First-principles data

1. B2 CoAl in Pm-3m, (110) surface, 8.0 Å film: r2SCAN work function φ 4.92 eV
2. NbReSi in #189, (10-10)-oriented surface, film thickness 17.9 Å: PBEsol work function φ 4.53 eV
3. BiZn in #61, (010)-oriented surface, film thickness 12.2 Å: WC work function φ 4.06 eV
4. δ′-NNb in #194, (10-10)-oriented surface, film thickness 7.7 Å: PBE work function φ 3.58 eV; vs measured: NNb (phase not stated): work function 3.92 eV
5. NbSi2Ti in #71, (100)-oriented surface, film thickness 7.1 Å: PBEsol work function φ 3.76 eV
6. HfWTe8 in P422, (100) surface, 19.8 Å film: RPBE work function φ 4.74 eV
7. MgAg3 in I4/mmm, (100) surface, 6.1 Å film: PBEsol work function φ 4.14 eV
8. IrRuSi4 in #166, (11-20)-oriented surface, film thickness 6.0 Å: PBE work function φ 4.70 eV
9. ordered Hf0.5Zr0.5Si in #26, (010)-oriented surface, film thickness 5.3 Å: PW91 work function φ 4.01 eV
10. PdPtTe2 in #164, (11-20)-oriented surface, film thickness 6.3 Å: PBE work function φ 4.64 eV
11. Fe2NiPt in #47, (110)-oriented surface, film thickness 6.4 Å: WC work function φ 4.87 eV
12. 3R-CuInO2, (10-10)-oriented surface, film thickness 3.9 Å: PBE work function φ 5.41 eV
13. In2PSb, (11-20) film, about 8 Å thick (on the ordered crystal's own axes), with As for the outermost P: r2SCAN work function φ 4.64 eV
14. LaP2Ru2 in #139, (101)-oriented surface, film thickness 7.5 Å: PBEsol work function φ 4.69 eV
15. GdSb, (001)-cut slab, ~9 Å thick: PBEsol work function φ 4.00 eV
16. MgPb in #51, (001)-oriented surface, film thickness 21.4 Å: PBE work function φ 3.99 eV